Meep, on r2SCAN with the gap of HSE06 predicts that Ca3Al2Sb4 [C2/c] has a wire-grid PER at 365 nm of 48.2 dB and a wire-grid polarizer transmittance at 365 nm of 60 %. Meep, on r2SCAN with the gap of HSE06 gives Ag3SnGe3SiP6 [I222] a wire-grid PER at 365 nm of 53.7 dB and a wire-grid polarizer transmittance at 365 nm of 56 %. Meep, on r2SCAN with the gap of HSE06 predicts that ZrRhSb [F-43m] has a wire-grid PER at 365 nm of 48.1 dB and a wire-grid polarizer transmittance at 365 nm of 59 %. Meep, on r2SCAN gives Y2Re3In intermetallic [R-3m, rhombohedral] (gap: HSE06, wavelength: 365, period: 100, width: 30, height: 150) a wire-grid PER at 365 nm of 32.5 dB and a wire-grid polarizer transmittance at 365 nm of 65 %. Meep, on r2SCAN with the gap of HSE06 predicts that Sc3PtAu2Si2Sb [Imm2, orthorhombic] has a wire-grid PER at 365 nm of 39.9 dB and a wire-grid polarizer transmittance at 365 nm of 63 %. Meep, on r2SCAN gives the tantalum tungsten nickel boride TaWNi2B2 [P21/m, monoclinic] a wire-grid PER at 365 nm of 36.9 dB and a wire-grid polarizer transmittance at 365 nm of 64 %. Meep, on r2SCAN+rVV10 gives the gallium bismuth antimonide Ga4Bi3Sb [I-42m, tetragonal] a wire-grid PER at 365 nm of 53.0 dB and a wire-grid polarizer transmittance at 365 nm of 58 %. Meep, on r2SCAN with the gap of HSE06 predicts that Co4RuBe20Al4Si [R3m, rhombohedral] has a wire-grid PER at 365 nm of 61.3 dB and a wire-grid polarizer transmittance at 365 nm of 59 %. Meep, on r2SCAN predicts that Bi2O2Te [I4/mmm, tetragonal] (gap: own, wavelength: 365, period: 100, width: 30, height: 150) has a wire-grid PER at 365 nm of 41.3 dB and a wire-grid polarizer transmittance at 365 nm of 62 %. Meep, on r2SCAN predicts that the cobalt ruthenium silicide CoRuSi3 [P-4c2, tetragonal] has a wire-grid PER at 365 nm of 33.9 dB and a wire-grid polarizer transmittance at 365 nm of 64 %. Meep, on r2SCAN+U with the gap of HSE06 gives the calcium copper oxide CaCu2O4 [I41/a, tetragonal] a wire-grid PER at 365 nm of 19.9 dB and a wire-grid polarizer transmittance at 365 nm of 71 %. an index that was given by hand predicts that ScZrCoNiAs2 [R3m, rhombohedral] (gap: HSE06, wavelength: 365, period: 100, width: 30, height: 150) (remark: with an index that was given by hand) has a wire-grid PER at 365 nm of 56.6 dB, a wire-grid polarizer transmittance at 365 nm of 58 %, a n (film, λ = 365 nm) of 3.98 and a film extinction coefficient at 365 nm of 2.34.